* gaseous In(tBu)2⁺, singlet, cation of: bis(tert-butyl)indium: ωB97X-D3(BJ) zero-point vibrational energy (ZPVE) 6.609 eV
* tetragonal (P42/nmc) Hf0.5Zr0.5O2 with Lu on 12.5% of the cation sites and compensating vacancies on 3.12% of the O sites, stress-free, one quasi-random Hf14Zr14Lu4O62 cell: r²SCAN+rVV10 theoretical density 8.511 g/cm3, effective frequency of the polar lattice vibrations 250 cm^-1
* gaseous Zr(OiPr)⁺, triplet, cation of: isopropoxozirconium: B2GP-PLYP-D3(BJ)//ωB97X-D3(BJ) (remark: the singlet is spin-contaminated, so the true gap is probably about twice this) ΔE(triplet → singlet) excluding zero-point energy 0.21 eV
* amorphous Si₃N₄ with surface densities of 4.3 NH₂ and 4.3 NH per nm², reaction [C5H7O2]* + RuCpEt(CO)2 → [C5H7O2]Ru(C5H5)Et(CO)* + CO (RuCpEt(CO)2 = dicarbonyl(cyclopentadienyl)(ethyl)ruthenium) at a full inhibitor layer of acetylacetone (enol) (bound by Hacac + NH2* → C5H7O2* + NH3; 3.4 per nm²), 1.16 nm² cell: rev-vdW-DF2//r²SCAN+rVV10 (remark: not checked against measurements; an unconfirmed saddle; its edge-sharing tetrahedra may be unusually reactive; one patch of a glass that a learned potential made; the slab has a lower form) energy of the transition state with respect to the separated reactants 1.59 eV, reaction barrier from the adsorbed state 2.17 eV
* 4H-silicon carbide, (B_{Si}–B_{C}) defect complex, 4H polytype, charge -1, spin 1/2, on the hexagonal site of Si and the quasi-cubic site of C, about Cs symmetry: r²SCAN on HSE06 geometries integrated spin density summed over all B sites 0.57 electrons, integrated spin density summed over all C sites 0.31 electrons, integrated spin density summed over all Si sites 0.11 electrons
* dissociative electron attachment to gas-phase NCl₂Br yielding Cl⁻ and NClBr: CCSD(T)//ωB97X-D3(BJ) (remark: not checked against measurements) thermochemical threshold at 0 K -2.00 eV
* bare W(110), reaction Hf(NEtMe)4 → Hf(NEtMe)3* + NEtMe* (Hf(NEtMe)4 = tetrakis(ethylmethylamido)hafnium) at a full inhibitor layer of 3-hexyne (bound by hexyne → C6H9* + ½ H2; 3.4 per nm²), 1.48 nm² cell: rev-vdW-DF2//r²SCAN+rVV10 (remark: not checked against measurements; from a constrained structure, not a true saddle) energy of the transition state with respect to the separated reactants 5.06 eV, reaction barrier from the adsorbed state 5.78 eV, transition-state destabilization by the inhibitor (positive if raised), inhibited minus uninhibited surface at their respective best sites 7.76 eV
* α-quartz silica [P3₂21, trigonal], P_{Si} center, charge 0, spin 1/2, about C2 symmetry, nucleus: Si with 4 O at 1.61 to 1.62 Å, 3.02 Å from the atom with the most spin, mean of 2 alike: DD-PBE0 on HSE06 geometries (remark: this charge is never the stable one; the isotropic part lacks core polarization) ²⁹Si Fermi contact term 4.63 MHz, anisotropic part b of the silicon-29 hyperfine interaction (where A∥ = a + 2b) -1.04 MHz
* tellurium-I, Si_{Te} center: r²SCAN+rVV10 with HSE06 band edges (remark: an unsure finite-size correction; not converged with the cell's size; spin-orbit coupling matters here, and is left out; this method missed its lab check) transition level ε(2−/0) measured from the VBM 0.09 eV, transition level ε(2−/0) measured down from the CBM 0.52 eV
* gas-phase reaction Cr(acac)3 + NH3 → Cr(NH2)(acac)2 + Hacac, acac: acetylacetonato: ωB97M-V//PBE0-D3(BJ) (remark: not checked against measurements) ΔH(298 K) of reaction 160.1 kJ/mol, Gibbs free energy change of the reaction at 298 K and 1 bar 141 kJ/mol, Gibbs free energy change of the reaction at 500 K and 1 bar 126 kJ/mol, Gibbs free energy change of the reaction at 700 K and 1 bar 110 kJ/mol
* amorphous In-Ga-O with In:Ga = 1:2, Ga atom (bonded to 5 O; 3.62 Å from the defect) at interstitial H (charge +1; as a hydroxyl; nearest metals Ga at 2.5 Å, Ga at 2.5 Å, Ga at 2.7 Å, Ga at 3.3 Å and Ga at 3.5 Å): DFT-r2SCAN (remark: such values missed their lab check; a learned potential made the glass) ⁷¹Ga C_Q -16.1 MHz, η (EFG) 0.63
* substitutional Rh at a top-layer Si site of the Si-terminated C54-TiSi₂(111) surface, axes a < b < c: BEEF-vdW on rescaled rev-vdW-DF2 geometries (remark: the same calculation in rev-vdW-DF2 missed its lab check on pure metals; the clean surface is partly reconstructed) Rh_Si defect formation energy with chemical potentials from solid Rh and solid Si 0.25 eV, solute segregation energy (zero at the corresponding site 4.4 Å deep, negative where this site is more stable) -0.28 eV